Calculated properties

wurtzite AlN (P6$_{3}$mc), $\mathrm{V_{Al}}$–$\mathrm{V_{N}}$, charge +1, spin 1/2, about C1 symmetry, nucleus: Al with 4 N at 1.88 to 1.90 Å, 4.62 Å from the atom with the most spin; DD-PBE0 on HSE06 geometries; aluminum-27 nuclear quadrupole coupling eQV_zz/h: 1.81 MHz; spin-up minus spin-down electron count in the atom's Voronoi cell: 0.004 electrons
sapphire (Al$_{2}$O$_{3}$), $\mathrm{Zr_{Al}}$ center, charge 0, spin 1/2, about C1 symmetry, nucleus: Al with 6 O at 1.84 to 2.01 Å, 3.5 Å from the atom with the most spin; DD-PBE0 on HSE06 geometries; aluminum-27 nuclear quadrupole coupling eQV_zz/h: -6.10 MHz; spin-up minus spin-down electron count in the atom's Voronoi cell: 0.005 electrons